CdF5Pu (C2/c) / r2SCAN / electron density of states mass: 14 m_e / effective density of conduction states at 300 K: 1.3e+21 per cm³ / distance to the next conduction band of its spin: 0.00 eV / distance to the conduction bottom of the other spin: 0.25 eV / hole density of states mass: 28 m_e / effective density of valence states at 300 K: 3.7e+21 per cm³
Sc2H2BrCl3 (P3m1) / r2SCAN+rVV10 / electron density of states mass: 9.2 m_e / effective density of conduction states at 300 K: 7e+20 per cm³ / distance to the next conduction band: 0.00 eV / hole mass: 1.7 m_e / hole density of states mass: 2.9 m_e / effective density of valence states at 300 K: 1.2e+20 per cm³
Rb2(SH)Br (P21/m) / r2SCAN+rVV10 / electron density of states mass: 0.39 m_e / effective density of conduction states at 300 K: 6.1e+18 per cm³ / distance to the next conduction band: 0.73 eV / hole mass: 6.0 m_e / hole density of states mass: 5.4 m_e / effective density of valence states at 300 K: 3.1e+20 per cm³
BaS2Se (C2/c) / r2SCAN+rVV10 / electron density of states mass: 0.50 m_e / effective density of conduction states at 300 K: 9e+18 per cm³ / distance to the next conduction band: 1.25 eV / hole mass: 0.95 m_e / hole density of states mass: 1.5 m_e / effective density of valence states at 300 K: 4.8e+19 per cm³
BBr12La7 (R-3) / r2SCAN+rVV10 / electron density of states mass: 1.7 m_e / effective density of conduction states at 300 K: 5.8e+19 per cm³ / distance to the next conduction band of its spin: 0.11 eV / hole mass: 4.4 m_e / hole density of states mass: 4.0 m_e / effective density of valence states at 300 K: 2e+20 per cm³
Cl6Cs2Si (Fm-3m) / r2SCAN+rVV10 / electron density of states mass: 0.62 m_e / effective density of conduction states at 300 K: 1.2e+19 per cm³ / distance to the next conduction band: 3.06 eV / hole mass: 2.9 m_e / hole density of states mass: 9.7 m_e / effective density of valence states at 300 K: 7.6e+20 per cm³
CuRbS2Zn (Cmme) / r2SCAN / electron density of states mass: 0.44 m_e / effective density of conduction states at 300 K: 7.4e+18 per cm³ / distance to the next conduction band: 0.24 eV / hole mass: 1.5 m_e / hole density of states mass: 3.5 m_e / effective density of valence states at 300 K: 1.6e+20 per cm³
FeMgO14P4V (P1) / r2SCAN+U / electron density of states mass: 29 m_e / effective density of conduction states at 300 K: 4e+21 per cm³ / distance to the next conduction band of its spin: 0.02 eV / hole density of states mass: 21 m_e / effective density of valence states at 300 K: 2.5e+21 per cm³ / distance to the next valence band of its spin: 0.02 eV
Ba3Si4P6 (P21/m) / r2SCAN / electron density of states mass: 0.70 m_e / effective density of conduction states at 300 K: 1.5e+19 per cm³ / distance to the next conduction band: 0.39 eV / hole mass: 0.58 m_e / hole density of states mass: 0.54 m_e / effective density of valence states at 300 K: 1e+19 per cm³
Cs2TiF6 (Fm-3m) / r2SCAN / electron density of states mass: 33 m_e / effective density of conduction states at 300 K: 4.7e+21 per cm³ / distance to the next conduction band: 0.00 eV / distance to the next valence band: 0.00 eV
InNbO6Sr2 (P2_1/c) / r2SCAN / electron density of states mass: 1.6 m_e / effective density of conduction states at 300 K: 5e+19 per cm³ / distance to the next conduction band: 0.00 eV / hole mass: 2.9 m_e / hole density of states mass: 7.2 m_e / effective density of valence states at 300 K: 4.8e+20 per cm³
IO9SmV2 (Pbcm) / r2SCAN / electron density of states mass: 11 m_e / effective density of conduction states at 300 K: 9.8e+20 per cm³ / distance to the next conduction band: 0.00 eV / hole mass: 5.6 m_e / hole density of states mass: 6.6 m_e / effective density of valence states at 300 K: 4.2e+20 per cm³
CoLi2O4Sr (I-42m) / r2SCAN+U / electron density of states mass: 2.2 m_e / effective density of conduction states at 300 K: 8e+19 per cm³ / distance to the next conduction band of its spin: 0.07 eV / distance to the conduction bottom of the other spin: 3.36 eV / hole mass: 5.0 m_e / hole density of states mass: 4.5 m_e
AlAuHf (F-43m) / r2SCAN / electron density of states mass: 1.1 m_e / effective density of conduction states at 300 K: 2.7e+19 per cm³ / distance to the next conduction band: 1.04 eV / hole mass: 1.2 m_e / hole density of states mass: 6.4 m_e / effective density of valence states at 300 K: 4.1e+20 per cm³
MnZrS3 (P21/m) / r2SCAN / electron density of states mass: 1.0 m_e / effective density of conduction states at 300 K: 2.6e+19 per cm³ / distance to the next conduction band of its spin: 0.27 eV / hole mass: 2.0 m_e / hole density of states mass: 1.8 m_e / effective density of valence states at 300 K: 6.1e+19 per cm³
Cs3F8Re (P6_3mc) / r2SCAN / electron density of states mass: 28 m_e / effective density of conduction states at 300 K: 3.7e+21 per cm³ / distance to the next conduction band of its spin: 0.00 eV / distance to the conduction bottom of the other spin: 0.33 eV / hole density of states mass: 19 m_e / effective density of valence states at 300 K: 2.1e+21 per cm³